* a free-standing (001) film of 6 cation layers cut from monoclinic (P21/c) Hf0.5Zr0.5O2, Hf and Zr in alternate planes, 2×1 cell, bare, doped with 2 Sc for Hf and 1 O vacancy per 53 Å² cell, dopants in the outermost cation layer at the face with the lower vacuum level before doping: r2SCAN on r2SCAN+rVV10 geometries (remark: not checked against measurements) Sc dopant solution energy vs. bixbyite Sc2O3 taken in and monoclinic HfO2 expelled -0.132 eV per Sc, doping-induced change in the vacuum-level step (face with the higher undoped vacuum level minus face with the lower) 0.23 eV
* unsupported (100) thin film of β-phase (C2/m) Ga2O3 with a thickness of 6 cation layers, Miller-indexed on a 12.2 × 3.0 × 5.8 Å cell, 2×1 surface supercell, no adsorbates, 1 Sc replacing Ga per 35 Å² cell in the first subsurface cation layer: r2SCAN on r2SCAN+rVV10 geometries (remark: not checked against measurements) solution energy (taking up bixbyite Sc2O3 and giving off β-Ga2O3) 0.250 eV per Sc, change in vacuum-level discontinuity on dopant incorporation (surface near the dopants minus remote surface) -0.17 eV